DFT results

* aqueous conversion of [Y(HO2)(OH)(H2O)5]⁺ (distorted dodecahedral, singlet, ligand bound by 1 O and 1 OH, protonated at coordinated O) to [Y(HO2)(OH)(H2O)4]⁺ (pentagonal bipyramidal, singlet, ligand bound by 1 O and 1 OH, protonated at coordinated O), balanced by liquid water; ligand, in any protonation state: peroxide: LC-ωPBE-D3(BJ)/SMD//B3LYP-D4 with no outer waters (remark: not checked against measurements) standard free energy change ΔG° at 25 °C -8.3 kJ/mol
* monoclinic HfO$_{2}$ [P2$_{1}$/c, no. 14], silicon at the hafnium position, q = -2, w/o free-carrier scattering, directional avg.: HSE06 (partly with r2SCAN force constants) + T-matrix and Boltzmann transport (remark: the same calculation in r2SCAN missed its lab check on dopants that give free carriers; the defect's scattering is probably a little low; the host's anharmonic force constants fit less well than usual) lattice thermal conductivity κ$_{L}$ (300 K, 1e17 defects/cm³) 13.1 W/(m K), lattice thermal conductivity κ$_{L}$ (300 K, 1e18 defects/cm³) 13.0 W/(m K), κ$_{lat}$(300 K) at a defect concentration of 1×10¹⁹ cm⁻³ 12.7 W/(m K), phononic thermal conductivity at 300 K with 1 × 10²⁰ defects per cubic centimeter 10.7 W/(m K), κ$_{ph}$ (T = 300 K, n$_{def}$ = 1 × 10²¹ cm⁻³) 5.62 W/(m K)
* α-quartz SiO$_{2}$, carbon–vacancy complex (C$_\text{Si}$–v$_\text{O}$), charge +2, atom: O with 1 C at 1.29 Å and 1 Si at 1.73 Å, 1.3 Å from the defect: r2SCAN ΔSCF (remark: such values missed their lab check) ΔE$_{B}$(O 1s) due to final-state effects (vs. the pristine host) -0.09 eV
* a free-standing (001) film of 6 cation layers cut from polar orthorhombic (Pca21) ZrO2, polar axis c, with 1 × (O replaced by N on the positive face and O replaced by F on the negative face) per 27 Å² cell: HSE06 on r2SCAN+rVV10 geometries (remark: not checked against measurements) surface energy σ (mean of both faces, relative to the crystal and free HF and NH3 and H2O at 0 K) 2.0 J/m², energy relative to the bulk monoclinic (P21/c) phase and free HF and NH3 and H2O at 0 K 623.9 meV per cation, relative energy of the parent bulk polymorph, referenced to bulk monoclinic P21/c 62.7 meV per cation, vacuum level offset ΔE$_{vac}$ (positive polar face minus negative polar face) 0.63 eV
* amorphous In-Ga-Zn oxide (In:Ga:Zn = 1:3:6), Zn atom (with a share of the trapped electrons; neighbours O at 1.98, 2.04 and 2.08 Å; nearest metal Zn at 2.71 Å; 1.64 Å from the defect) at an O vacancy (charge 0; the missing O was bonded to 1 In and 2 Zn; nearest metals Zn at 1.6 Å, Zn at 1.7 Å, In at 1.9 Å, Zn at 3.0 Å and Zn at 3.0 Å): DFT-r2SCAN (remark: such values missed their lab check; a learned potential made the glass) ⁶⁷Zn C_Q 12.9 MHz, quadrupolar asymmetry 0.63
* gas-phase reaction Si(OEt)4 + HF → SiF(OEt)3 + EtOH: ωB97M(2)//PBE0-D3(BJ) (remark: not checked against measurements; the barrier from the reactants' complex may be much higher) one-step barrier height in enthalpy at 298 K with respect to the free reactants 52.0 kJ/mol
* single Y atom on freestanding monolayer h-BN with one N vacancy, adatom binding site reached from the lower side: r2SCAN+rVV10 Bader partial charge of yttrium 1.02 e, μ_Y (Hirshfeld) 1.27 μ_B, M$_{tot}$ 2 μ_B, nearest-neighbour Y–B distance 2.43 Å, nearest-neighbour Y–N distance 2.57 Å
* [Fe(C$_{2}$H$_{3}$N$_{3}$)$_{2}$(H$_{2}$O)$_{4}$]³⁺ complex in water, octahedral, sextet, ligand bound by 2 ring N, protonated at ring N ×2; ligand, in any protonation state: 1,2,4-triazole: ωB97M-V/SMD//B3LYP-D4 with no outer waters IAO-derived charge on the iron atom 1.97 e, mean intrinsic atomic orbital charge per 1,2,4-triazole ligand 0.26 e, mean net charge per inner-sphere water molecule in the intrinsic atomic orbital basis 0.13 e, partial charge on the most positive H atom from intrinsic atomic orbital analysis 0.458 e, atomic spin population of iron 4.39
* isolated neutral Cl–Sr atom pair, lowest-energy electronic solution found, interaction potential in units of the bare nucleus–nucleus Coulomb energy: scalar-relativistic r2SCAN (remark: not checked against measurements) interatomic screening function at 0.5 Å separation 0.0665, interatomic screening function at 0.6 Å separation 0.0456, interatomic screening function at 0.7 Å separation 0.0333, interatomic screening function at 0.8 Å separation 0.0251, interatomic screening function at 0.9 Å separation 0.0188, interatomic screening function at 1 Å separation 0.0139
* gas-phase silylation reaction MoOCl$_{3}$ + SiHCl$_{3}$ → MoO(SiCl$_{3}$)Cl$_{2}$ + HCl: ωB97X-D3(BJ) Δ‡S at 298 K and 1 bar (doublet PES, referenced to separated reactants) -180.5 J/(mol K), vibrational zero-point component of Δ‡H on the doublet PES referenced to the separated reactants -5.7 kJ/mol
* clean Co(0001), Pt atom (in C7H10Pt; bonded to 3 C, and to 3 Co of the surface) of reacted Pt(MeCp)Me3 (split into C7H10Pt (on Co) and 2 × CH3 (on Co)), adsorbate coverage of 1.19 per nm²: PBEsol ΔSCF on r2SCAN+rVV10 geometries (remark: its lab check passed, but had no case like this; its calibration, in a metal, may not carry over; other products may be lower; less sure for a transition metal in a compound) binding energy of the Pt 4f7/2 photoemission line (zero at the Fermi level, calibrated using one measured line) 71.29 eV
* lone copper adatom on a pseudomorphic Pt monolayer film on W(110): RPBE (remark: not checked against measurements; the added element's arrangement is assumed) hopping diffusion barrier E$_{hop}$ along the lowest-barrier direction 0.220 eV
* amorphous InGaO_x (In/Ga = 1/1), O atom (bonded to 1 In and 2 Ga; 3.51 Å from the defect) at an O vacancy holding one H (charge -1; as H on metal; the missing O was bonded to 1 In and 2 Ga; nearest metals In at 1.5 Å, Ga at 1.7 Å, Ga at 2.7 Å, Ga at 3.5 Å and In at 3.7 Å): DFT-r2SCAN (remark: such values missed their lab check; a learned potential made the glass; metals trap two of the electrons, and in HSE06 such forms are almost never as stable as charge +1) oxygen-17 quadrupolar coupling C_Q 4.57 MHz, quadrupolar asymmetry 0.62
* bare Ru(0001), reaction Ta(NtBu)(NMe2)3 → Ta(NtBu)(NMe2)2* + NMe2* (Ta(NtBu)(NMe2)3 = (tert-butylimido)tris(dimethylamido)tantalum) at a full inhibitor layer of aniline (bound by aniline → C6H6N* + ½ H2; 1.9 per nm²), 1.57 nm² cell: optB88-vdW//r2SCAN+rVV10 (remark: not checked against measurements; from a constrained structure, not a true saddle) energy of the transition state with respect to the separated reactants 0.30 eV, E$_{a}$ from the adsorbed state 1.57 eV, ΔE$_{TS}$, inhibited minus uninhibited surface, each at its best site 3.23 eV
* diffusion of the Si vacancy along the coincidence interface of C54 TiSi2(001) with two sheets of graphene, matched at 1:4 surface cells, rotated by 0.1°, graphene strained by -2.8% and -3.4%, with a the shortest axis and c the longest: rev-vdW-DF2 (remark: the same calculation in r2SCAN missed its lab check; an idealized interface) defect formation energy at the boundary minus that of the same defect in bulk TiSi$_{2}$ -1.76 eV
* M-phase (P21/c) Hf$_{0.5}$Zr$_{0.5}$O$_{2}$ (110) film with 8 layers of metal ions and vacuum on both sides, alternately stacked Hf and Zr planes, 2 F replacing one O at a coverage of 2 substitution(s) per 38 Å² cell on each face: r2SCAN+rVV10 (remark: not checked against measurements) Δd_7,8/d$_{bulk}$ (cation layers counted from the higher-vacuum-level face) 3.9 %